Computed values

crystal & case & functional & remark & result \\
\hline
H–Si(100)(2×1) with one Si–H bond per dimer atom & band of the Ir-Si stretch of Si bonded to Ir and three Si (mixed with the motion of the slab's own bonds; one mode per cell) at the reacting site after the step Si-H* + Ir(acac)3 → Si-Ir(acac)2* + Hacac, 1.2 nm² surface cell & r2SCAN+rVV10 & not checked against measurements; the product may have lower forms; less sure, as it couples to atoms that were held & infrared intensity per cell for polarization perpendicular to the surface 21 km/mol \\
hydroxylated α-Al2O3(0001) with a bridging OH density of 15.3 nm⁻² & band of the bend of OH bonded to two Al (mixed with the bend of OH bonded to two Al and Hf; the 2nd highest in wavenumber of 3 such; 5 modes per cell) at the reacting site before the step O-H* + (O)2HfCl2* → (O)3HfCl* + HCl (earlier: HfCl4 binds at O-H and loses Cl as HCl, then the grafted group loses Cl as HCl to another O-H), 1.4 nm² surface cell & DFT-PBEsol & not checked against measurements & infrared intensity per cell for polarization perpendicular to the surface 220 km/mol \\
β-Si3N4(0001) covered with OH (6.0 nm⁻²) and NH (6.0 nm⁻²) & band of the bend of OH bonded to Si (4 modes per cell) at the reacting site before the step O-H* + Hf(NMe2)4 → O-Hf(NMe2)3* + HNMe2, 1.5 nm² surface cell & r2SCAN+rVV10 & not checked against measurements & infrared intensity per cell for polarization perpendicular to the surface 97 km/mol \\
low-cristobalite SiO2(101) (single-silanol coverage: 4.9 nm⁻²) & band of the rock of CH3 bonded to Si (mixed with the antisymmetric Si-C stretch of CH3 bonded to Si; the 2nd highest in wavenumber of 3 such; 2 modes per cell) at the reacting site before the step O-SiMe3* + MgCp2 → O-Mg(C5H5)* + Si(C5H5)Me3 (earlier: SiMe3(NMe2) binds at O-H and loses NMe2 as HNMe2), 1.6 nm² surface cell & DFT-PBEsol & not checked against measurements & infrared intensity per cell for polarization perpendicular to the surface 0.0 km/mol \\
hydroxylated monoclinic HfO2(001), with 7.6 bridging OH per nm² & band of the antisymmetric Mo-O stretch of O bonded to two Hf and Mo (mixed with the skeletal bend at Hf bonded to seven O; skeletal bend at Mo bonded to five O; the higher in wavenumber of 2 such; one mode per cell) at the reacting site after the step O-H* + O-MoO2Cl* → (O)2MoO2* + HCl (earlier: MoO2Cl2 binds at O-H and loses Cl as HCl), 1.1 nm² cell & r2SCAN+rVV10 & not checked against measurements; the product may have lower forms; less sure, as it couples to atoms that were held & infrared intensity per cell for polarization perpendicular to the surface 6.7 km/mol \\
bare Ir(111) & band of the C-H stretch of CH3 bonded to N (the higher in wavenumber of 2 such; 2 modes per cell) at the reacting site after the step SiMe3* → SiMe2* + Me* (earlier: SiMe3(NMe2) dissociates at its bond to NMe2), 1.0 nm² cell & r2SCAN+rVV10 & not checked against measurements; the product may have lower forms & infrared intensity per cell for polarization perpendicular to the surface 27 km/mol \\
hydroxylated hexagonal La2O3(0001) surface with 10.0 OH/nm² & band of the antisymmetric Hf-O stretch of O bonded to Hf and three La (mixed with the antisymmetric La-O stretch of O bonded to Hf and three La; one mode per cell) at the reacting site after the step O-H* + O-HfCl3* → (O)2HfCl2* + HCl (earlier: HfCl4 binds at O-H and loses Cl as HCl), 1.2 nm² surface cell & DFT-PBEsol & not checked against measurements; one of several forms of this termination; the product may have lower forms; less sure, as it couples to atoms that were held; rough, from few k-points & IR intensity per cell summed over both in-plane directions 800 km/mol \\
clean Ru(0001) surface & band of the antisymmetric N-C stretch of CH3 bonded to N (mixed with the rock of CH3 bonded to N; one mode per cell) at the reacting site before the step NMe2* + H* → HNMe2 (earlier: HNMe2 dissociates at a bond to H), 1.0 nm² surface cell & rev-vdW-DF2 & not checked against measurements & infrared intensity per cell for polarization perpendicular to the surface 0.1 km/mol \\
Mo(110) covered by half a monolayer of O in 3-fold hollow sites with (2×1) periodicity & band of the symmetric C-H stretch of CH3 bonded to N (one mode per cell) at the reacting site after the step SiMe3(NMe2) → SiMe3* + NMe2*, 1.1 nm² surface cell & r2SCAN+rVV10 & not checked against measurements; the product may have lower forms & infrared intensity per cell for polarization perpendicular to the surface 5.8 km/mol \\
clean Rh(111) surface & band of the rock of CH2 bonded to C and Zn (one mode per cell) at the reacting site after the step ZnEt2 → ZnEt* + Et*, 1.0 nm² surface cell & DFT-PBEsol & not checked against measurements; the product may have lower forms & infrared intensity per cell for polarization perpendicular to the surface 0.0 km/mol \\
bare GaN(10-10) surface & band of the antisymmetric C-H stretch of CH3 bonded to N (mixed with the symmetric C-H stretch of CH3 bonded to N; the 3rd highest in wavenumber of 3 such; one mode per cell) at the reacting site after the step Hf(NMe2)4 → Hf(NMe2)3* + NMe2*, 1.0 nm² surface cell & r2SCAN+rVV10 & not checked against measurements; the product may have lower forms & infrared intensity per cell for polarization perpendicular to the surface 0.1 km/mol \\
amorphous InGaZnO4 with a surface OH density of 6.9 nm⁻² & band of the O-H stretch of hydrogen-bonded OH bonded to Al and In (one mode per cell) at the reacting site before the step O-AlCl2* + H2O → O-AlCl(OH)* + HCl (earlier: AlCl3 monomer binds at O-H and loses Cl as HCl), 1.2 nm² surface cell & DFT-PBEsol & not checked against measurements; one small patch, and a learned potential made the glass; rough, from few k-points & IR intensity per cell summed over both in-plane directions 1100 km/mol \\
bare InAs(110) surface & band of the rock of CH3 bonded to Si (mixed with the antisymmetric Si-C stretch of CH3 bonded to Si; the 2nd highest in wavenumber of 3 such; 2 modes per cell) at the reacting site after the step SiMe3(NMe2) → SiMe3* + NMe2*, 1.6 nm² surface cell & DFT-PBEsol & not checked against measurements; the product may have lower forms; rough, from few k-points & IR intensity per cell summed over both in-plane directions 19 km/mol \\
hydroxylated monoclinic ZrO2(001), with 7.5 bridging OH per nm² & band of the bend of OH bonded to two Zr (the highest in wavenumber of 4 such; one mode per cell) at the reacting site after the step O-H* + HfCl4 → O-HfCl3* + HCl, 1.1 nm² cell & r2SCAN+rVV10 & not checked against measurements; the product may have lower forms & infrared intensity per cell for polarization perpendicular to the surface 0.5 km/mol \\